Calculated properties

gas-phase dissociative electron attachment e⁻ + Rh(allyl)(CO) → Rh(CO)⁻ + allyl by ωB97M-V//ωB97X-D3(BJ) (remark: not checked against measurements) => thermochemical threshold energy at 0 K 1.86 eV
N on C's site with added H near the interface of SiO2 on 4H-SiC(11-20), 2.4 Å into the 4H-SiC from interface 1 by HISS (remark: one site in one model; not checked against measurements) => binding energy (positive if bound) relative to a free H atom (charge +1 before and after) 1.61 eV
bare (110) face of tungsten, reaction [S]* + HfCp2Me2 → Me* + [S]Hf(C5H5)2Me* (HfCp2Me2 = bis(cyclopentadienyl)dimethylhafnium) at a full inhibitor layer of butanethiol (bound by BuSH → C4H9* + S* + ½ H2; 2.7 per nm²), surface cell area 1.48 nm², p = 10 Pa by transition-state theory on r²SCAN+rVV10 (remark: not checked against measurements; from a constrained structure, not a true saddle; the product can fall back, so it assumes a further step that takes 1 s; the separated products may be too high; with estimated vibrations) => log10 of the net rate per site in s⁻¹, ignoring competing reactions (150 °C) -23.9, log10 of the net rate per site in s⁻¹, ignoring competing reactions (250 °C) -22.6, log10 of the net rate per site in s⁻¹, ignoring competing reactions (350 °C) -21.7
nitrogen substituting for oxygen in amorphous indium gallium zinc oxide (In:Ga:Zn = 1:3:2), O position with first-shell Ga at 1.86, 1.89 Å and In at 2.19 Å in the undefected host, E$_F$ at the CB minimum, (1/2)N$_2$ and (1/2)O$_2$ as energy references by DD-PBE0 (remark: a learned potential made the glass; not checked against measurements, and a related check on crystals missed; one site in one model) => formation energy (charge -1) 2.94 eV